{"formula": "FeBr2F", "sg": "P42/mmc", "xc": "r2SCAN with spin-orbit coupling in second variation", "orbital magnetic moment of the most magnetic atom (r2SCAN) [μB]": 0.043}
{"formula": "rhodochrosite (MnCO3)", "sg": "R-3c, rhombohedral", "xc": "r2SCAN with spin-orbit coupling in second variation", "orbital magnetic moment of the most magnetic atom (r2SCAN) [μB]": 0.000}